Computed values

Crystal  Symmetry  System  Theory  Remark  Result
hercynite (FeAl2O4)  -  (100) surface  RPBE  -  RPBE-calculated adsorption energy E_ads for COOH -1.32 eV; RPBE-calculated adsorption energy E_ads for HCOO -2.50 eV; E_ads(COOH) − E_ads(HCOO) (RPBE) 1.172 eV
Y6Zn23  Fm-3m  -  r²SCAN  -  bulk modulus B0 84 GPa
Ta3SnC  Cmcm  -  r²SCAN  -  bulk modulus B0 191 GPa
LuSiB  P-6m2  -  GGA-PBEsol  -  calculated band gap Eg 0.0 eV
MgZr2Ir2  I4/mmm  -  r²SCAN  -  density 11.16 g/cc; E_hull (compound itself excluded from the hull) 151 meV/atom; cohesive energy (E_coh) 6.12 eV atom⁻¹; density of states at the Fermi level 0.58 per eV per atom
Ca3Ti8SnF40  Cm  -  PBE0  -  magnetization M 0.0 μB/atom
Zr2Fe3Al  P63/mmc  -  r²SCAN  -  noncollinear (NCL) energy gain ΔE vs. the lowest collinear (CL) state 0.0 meV per magnetic atom; non-collinear energy gain ΔE at fixed cell and atomic positions 0.0 meV per magnetic atom; noncoplanar stabilization energy relative to the most stable coplanar or collinear spin configuration 0.0 meV per magnetic atom; energy gain of the lowest magnetic state found (collinear or noncollinear) over the trial's own order 0.0 meV per magnetic atom; net magnetic moment per magnetic atom with unconstrained spin directions 0.00 μB; magnetisation with non-collinear order allowed 0.00 T
KNaZnP2O7  P21/c  -  HSE  -  calculated band gap Eg 6.3 eV
CaZn2As2  P-3m1  -  HSE  -  calculated smallest direct band-gap energy Eg,dir 1.28 eV; calculated band gap in the presence of spin-orbit coupling 1.17 eV
Y4Ag3In  R-3m  -  r²SCAN  -  shear modulus 26 GPa; E-modulus 69 GPa
Ag2SiP2  I-42d  -  HSE06 with spin-orbit coupling where it matters, at 300 K  -  m*_DOS,h (HSE06) 0.28 m₀
Li16Tl15MgZn16S32  P1  -  r²SCANh  -  density 5.21 g/cc; E_hull (compound itself excluded from the hull) 67 meV/atom
Ni8Si  I4/mmm  (211) surface  GGA-PBEsol  -  E_vac − EF 4.7 eV
zinc-blende BAs  -  -  a search for surface states (r²SCAN)  -  calculated extent of unoccupied surface states into the band gap 0.90 eV; calculated intrusion of filled surface bands into the bulk gap 0.00 eV; calculated combined extension of occupied and unoccupied surface states into the gap 0.90 eV
In3CrO6  R-3  -  r²SCAN+U+rVV10  -  formation energy from the elements -2.0 eV atom⁻¹
Li4OBr2  I4/mmm  (001) surface  r²SCAN+D4  -  ionization potential 6.2 eV
BiSb3Se6  R3m  -  HSE06+D3  -  calculated smallest direct band-gap energy Eg,dir 0.19 eV; density 6.70 g/cc; E_hull (compound itself excluded from the hull) 19 meV/atom
Sr3Pd2Au3  Cmcm  -  r²SCAN  -  density 8.55 g/cc; E_hull (compound itself excluded from the hull) 26 meV/atom; cohesive energy (E_coh) 3.71 eV atom⁻¹; density of states at the Fermi level 0.33 per eV per atom
ζ′-Ag2Ga  -  (11-21) surface  r²SCAN  -  non-dissociative H2O adsorption energy with the r2SCAN functional -0.30 eV
ZnTe  F-43m  neutral Zn vacancy (V_Zn)  r²SCAN with the RPA's correction  -  zinc vacancy energy E_vac with the random-phase approximation (RPA) correction 2.97 eV
V5Te8  C2/m  (20-1) surface  r²SCAN  -  E_vac − EF 4.5 eV
ZrNb5C5  Cm  (131) surface  r²SCAN  on the second side of (131), next to Nb and Zr  r2SCAN final-state (FS) energy of NH3 split into neighbouring adsorbates -1.67 eV
Pd3S4  Fd-3m  (331) surface  RPBE  -  E_vac − EF 5.2 eV
Ca3MoO6  P21/c  (11-3) surface  r²SCAN  -  surface energy 1.1 J/m²